Simulation summary

- gas-phase reaction SiH4 + HF → SiH3F + H2: r2SCAN-D4//PBE0-D3(BJ) (remark: not checked against measurements; the barrier from the reactants' complex may be much higher) one-step barrier height in enthalpy at 298 K with respect to the free reactants 112.6 kJ/mol
- the gas-phase dissociative electron attachment e⁻ + Ni(allyl)2 → Ni(allyl) + allyl⁻: r2SCAN-D4//ωB97X-D3(BJ) (remark: not checked against measurements) thermodynamic threshold (T = 0 K) 3.31 eV
- freestanding (111)-oriented nonpolar Pbcn Hf0.5Zr0.5O2 thin film with a thickness of 5 cation layers, (hkl) in the 4.9 × 5.7 × 5.2 Å cell setting, Hf/Zr ordered in alternate planes, in-plane ε_xx = ε_yy = +3%, no adsorbates: r2SCAN+rVV10 (remark: not checked against measurements; it may have no barrier to the lower form; only metastable) specific surface energy (mean of both faces, relative to the equally strained crystal) 1.59 J/m2, relative energy (unstrained monoclinic P21/c bulk taken as zero) 702.4 meV per cation, excess energy over the most stable geometry identified for the same slab 85 meV per cation, vacuum level (VL) offset of the +P face with respect to the −P face -0.09 eV
- gaseous Mo(NtBu)2(NMe2), name: bis(tert-butylimido)(dimethylamido)molybdenum: binary-encounter-Bethe (BEB) theory on Hartree-Fock orbitals with an ωB97M-V threshold (remark: not checked against measurements; Hartree-Fock's electronic state may differ from DFT's) electron-impact ionisation rate coefficient for Maxwellian electrons at kT = 2 eV 1.1e-15 m³/s, electron-impact ionisation rate coefficient for Maxwellian electrons at kT = 3 eV 7.3e-15 m³/s, electron-impact ionisation rate coefficient for Maxwellian electrons at kT = 5 eV 4.6e-14 m³/s, electron-impact ionisation rate coefficient for Maxwellian electrons at kT = 10 eV 2.4e-13 m³/s
- cubic Sc2O3 (space group Ia-3), interstitial H, charge +1, C1 symmetry: RPBE at r2SCAN's lattice H–O bond length at the defect 1.008 Å, H···O distance from the defect H atom to the nearest acceptor it points toward 1.661 Å
- the gas-phase dissociative electron attachment e⁻ + InCl2(OSiMe3) → InCl(OSiMe3)⁻ + Cl: B2GP-PLYP-D3(BJ)//ωB97X-D3(BJ) (remark: not checked against measurements) thermodynamic threshold (T = 0 K) 0.44 eV
- InGaZnO4 in the amorphous phase, O atom (bonded to 1 In and 2 Ga; 2.83 Å from the defect) at an O vacancy holding two H (charge +2; as one H on metal and a hydroxyl; the missing O was bonded to 2 Ga and 1 Zn; nearest metals Ga at 1.8 Å, Ga at 1.9 Å, Zn at 2.5 Å, Zn at 3.9 Å and Ga at 3.9 Å): HSE06 on r2SCAN geometries (remark: such values missed their lab check; a learned potential made the glass) C_Q(¹⁷O) 6.67 MHz
- c-elemental silicon, interstitial O paired with interstitial N, charge 0, spin 1/2, about Cs symmetry, nucleus: Si with 4 Si at 2.37 to 2.43 Å, 3.3 Å from the atom with the most spin: PBEsol on HSE06 geometries (remark: this charge is never the stable one) net unpaired spin inside the atomic Voronoi polyhedron 0.041 electrons
- amorphous In-Ga-Zn-O (In:Ga:Zn = 1:1:4), Zn atom (bonded to 4 O at 1.90 to 2.03 Å) (the lower in coupling of 2 such), undefected host, quenched structure no. 3: HSE06 on r2SCAN geometries (remark: such values missed their lab check; a learned potential made the glass; the sign means little, as η is near 1) ⁶⁷Zn C_Q -20.7 MHz
- amorphous In-Ga-Zn-O (In:Ga:Zn = 2:1:1), O atom (bonded to 2 In and 1 Ga at 1.81 to 2.13 Å), undefected host, quenched structure no. 5: DFT (r2SCAN) (remark: such values missed their lab check; a learned potential made the glass) C_Q(¹⁷O) 5.01 MHz, asymmetry parameter η of the electric field gradient tensor 0.45
- NiSi (space group Pnma), free-standing 0.84 nm thick (001) film, 12 atomic layers, both faces Si-terminated and cut 0.59 Å above the next Ni layer, with 5.9 F atoms/nm² adsorbed in an ordered layer on the top face: PBEsol on rescaled r2SCAN geometries (remark: this method missed its lab check on elements' work functions) mean work function φ (upper and lower surfaces) 5.15 eV
- substitutional Se on the Sn site in a freestanding puckered SnSe monolayer: r2SCAN+rVV10+SOC (remark: the same atoms are lower as another defect; such values missed their lab check) (2+/0) thermodynamic transition level above the valence band edge -0.18 eV, (2+/0) thermodynamic transition level below the conduction band edge 1.48 eV, ε(+2/0) − E_vac -4.83 eV